First-principles data

[RPBE on r²SCAN geometries] MoSi2 in I4/mmm, dissolved Re, rich limits set by the pure elements or spontaneous vacancies, ignoring other compounds (remark: not checked against measurements; may not be converged with the cell's size; this route is in doubt): equilibrium interstitial diffusion activation energy Q in the Mo-rich limit, measured from its lowest-energy site = 8.06 eV, equilibrium interstitial diffusion activation energy Q in the Si-rich limit, measured from its lowest-energy site = 9.44 eV
[rev-vdW-DF2//r²SCAN+rVV10] CHF₃ adsorbed on hydroxylated wurtzite ZnO(0001) with 5.6 bridging OH per nm², coverage 0.92 per nm², intact (remark: not checked against measurements; the slab has an unscreened polarization field; a bond of the surface opens): adsorption energy (negative if bound) = -0.30 eV
[rev-vdW-DF2] clean TiC(100), ordered monolayer of the thiol C12H26S (R-SH → RS* + ½ H2, R = dodecyl), 5.36 molecules per nm², 1 per cell: no. of gauche bonds in tails = 0 per cell, mean number of surface anchoring bonds = 3 per molecule, adsorbate–surface S–C bond length = 1.83 Å, average length of the bonds between the molecule's sulfur and surface titanium = 2.54 Å
[r²SCAN+rVV10] WF₆ adsorbed on 4H-SiC(0001̄) with monolayer H termination of the top C atoms, coverage 1.02 per nm², intact (remark: the gap nearly closes, so it's sensitive to the cell and method): surface deformation energy = 0.01 eV, adsorbate deformation energy = 0.04 eV, interaction energy of the deformed adsorbate and surface = -0.46 eV, ΔEc,nl on adsorption (nonlocal dispersion term) = -0.21 eV
[LAK on r²SCAN geometries] amorphous In-Ga oxide (In:Ga = 1:2), Ga atom (bonded to 4 O; 2.49 Å from the defect) at interstitial H (charge -1; as H on metal; nearest metals In at 1.8 Å, Ga at 2.3 Å, Ga at 2.5 Å, In at 3.0 Å and In at 3.1 Å) (remark: such values missed their lab check; a learned potential made the glass; usually not the lowest form at this charge): ⁷¹Ga C_Q = 19.8 MHz
[hybrid DFT (HSE06)] zinc blende gallium arsenide, defect pair of zinc replacing gallium and a vacant arsenic site, in its lowest form at each charge: P_min (q = 0), lowest principal value of the elastic dipole tensor Pij (P > 0 for expansion) = -10.8 eV, middle principal value of the elastic dipole tensor Pij at q = 0 (positive = expands the crystal) = -1.9 eV, P1 in the 0 charge state (elastic dipole principal values ordered P1 ≥ P2 ≥ P3, positive for dilatation of the crystal) = -0.1 eV
[PBEsol ΔSCF on HSE06 geometries] pseudomorphic Al0.25Ga0.75N on GaN(0001), Ga atom (bonded to 1 H at 1.67 Å and 3 N at 1.92 to 1.93 Å; bonded to the added H; 0.9 Å into the GaN from the interface at the Ga face (0001) of GaN) at an N vacancy with added H (charge 0; 0.9 Å into the GaN from the interface at the Ga face (0001) of GaN) in a stack (remark: atoms' shifts narrowly missed their lab check; one small model of the interface; the alloy is an ordered stand-in): EB(Ga 2p, with defect) − EB(Ga 2p, same atom without defect) = 0.25 eV, Ga 2p binding-energy shift excluding final-state screening, vs. the same atom with no defect = 0.49 eV, final-state component of the Ga 2p CLS vs. the same atom in the defect-free cell = -0.24 eV
[PBEsol on r²SCAN geometries] Nb4N3 in I4/mmm, interstitial V (remark: not checked against measurements): V defect formation energy (reference: elemental bulk V) = 5.01 eV
[DFT (r2SCAN)] Pca2₁ HfO₂ with 6.25% Nd on cation sites, compensated by vacancies on 1.56% of O sites, (111) film at -2% biaxial strain, one quasi-random Hf30Nd2O63 cell, uniform polarization reversal with the polar and spacer layers swapping roles (remark: the same calculation in r2SCAN+rVV10 missed its lab check; real films switch at far lower fields): Ec (intrinsic, max. path slope, forward) = 8.5 MV/cm, homogeneous-switching coercive field from the path's steepest slope, backward = 9.0 MV/cm
[hybrid DFT (HSE06)] Ga-vacancy defect near the interface of a pseudomorphically strained Al₀.₅Ga₀.₅N epilayer on GaN(0001), 4.2 Å into the GaN from interface 2, the N face, (000-1), of GaN against Al0.5Ga0.5N, at a site bonded to 4 N, Fermi level at the VBM of GaN, against α-Ga (remark: one site in one model; a broken-symmetry spin state; a hybrid's energy for a metal is a doubtful reference; not checked against measurements): E_f (q = +1) = 7.14 eV
[HSE06 on r²SCAN geometries] 4H-SiC:V (P63mc, [V] = 1.3×10²¹ cm⁻³, 2.78% of C sites), periodic array of neutral dopants, site beside 4 Si (hexagonal), at the undoped r2SCAN lattice, site symmetry m, no spin-orbit coupling (remark: not checked against measurements; another form is close in energy, and other methods may prefer it): ΔEV on doping (host-core aligned) = -0.131 eV, valence-band-edge spectral weight after doping = 81 %, V contribution to the valence band maximum = 1.1 %, exchange splitting of the valence band maximum (minority minus majority spin) = 0.013 eV, ΔEC on doping (host-core aligned) = -0.037 eV, band-unfolding weight of the CBM state = 85 %
[harmonic transition-state theory on rev-vdW-DF2] dissociation of adsorbed SiIN(C(CH₃)(NCH(CH₃)₂))(CH(CH₃)₂) into adsorbed iPr-amd and adsorbed SiI on the Ni/Si-terminated NiSi(010) surface (axes b < a < c), iPr-amd: N,N'-diisopropylacetamidinate (remark: this method missed its lab check on barriers; the surface itself rearranges; only an estimate, as no saddle converged): 200 °C forward rate constant, log10(k/s⁻¹) = 11.9, 300 °C forward rate constant, log10(k/s⁻¹) = 12.1, 400 °C forward rate constant, log10(k/s⁻¹) = 12.3, 300 °C reverse rate constant per site at unit coverages, log10(k/s⁻¹) = 5.7